Simulation summary

With MEAM (force field), we obtain for MnFeCoNi (space group R3m) (+4.5% biaxial strain in the (0001) plane) a volume per atom of 12 A^3/atom.